DFT results

compound  symmetry  case  functional  remark  result
NbAs2  C2/m  (100) surface, 8.2 Å film  DFT-PBE  -  work function 4.6 eV
GaP  R-3m, #166  neutral F interstitial (F_i), in the phosphorus-rich limit, using a cell of 28 atoms  DFT (LDA)  doubtful: it includes the strain energy of another functional's geometry  formation energy -2.2 eV
SnSSe  P6_3mc, #186  ultrathin sheet, layer count 1  PBEsol+D3(BJ)  doubtful  ionization energy 6.2 eV
AlScInN3  P3m1  neutral Al vacancy, 24-atom cell, from the pure elements  DFT-PBE  -  formation energy 7.0 eV
CuInSSe  Cc, #9  (010) facet, thickness t = 12.1 Å  revPBE+D3(BJ)  -  electron affinity 4.2 eV
PAsO4  Pnma, #62  -  rev-vdW-DF2  -  electron effective mass 1.17 electron masses
BiSI  Pnma, #62  (010) facet, thickness t = 6.2 Å  DFT (r2SCAN)  doubtful: it includes the strain energy of another functional's geometry  surface energy 0.4 J/m²
HfPtS2Se2  Pm, #6  neutral Hf vacancy (VHf), 24-atom host supercell, chemical potentials taken from the elemental phases  r²SCAN+D3(BJ)  -  formation energy 8.2 eV
ordered PbS0.5Se0.5  P4/nmm, #129  (100) facet, thickness t = 6.4 Å  DFT-PBEsol  -  surface energy 0.5 J/m²
diamond cubic Si  -  P at a substitutional site (PSi), 1 out of 32  DFT-PBEsol  -  lattice constant a 5.425 Å; mean distance from the doped site to its 4 nearest neighbours 2.334 Å; change in volume per atom -0.862 %
InAl2PAs2  Imm2, #44  (100) facet, thickness t = 8.2 Å  hybrid DFT (HSE06)  -  electron affinity 3.8 eV
LaScSi  I4/mmm, #139  -  DFT-PBE  -  density of states within about 0.2 eV of the Fermi level 1.285 states/eV per atom
CoAuGe2  Pmn2_1, #31  (100) facet, thickness t = 7.3 Å  DFT-PBE  -  density of states within about 0.2 eV of the Fermi level 0.552 states/eV per atom
Mg2CdZnO4  Cm  neutral O vacancy (site 2 of 8), 32-atom cell  DFT (r2SCAN)  -  theoretical widest gap near the Fermi level 1.637 eV; theoretical gap between filled and empty levels 1.637 eV
ScTaPt2  Amm2, #38  (010) facet, thickness t = 8.7 Å  DFT-PBEsol  -  work function 4.0 eV
Na3CaYSe4  P-43m  neutral Y vacancy, 36-atom cell  DFT-PBE  -  net spin moment of the cell 3 μB; largest spin moment on one atom 0.324 μB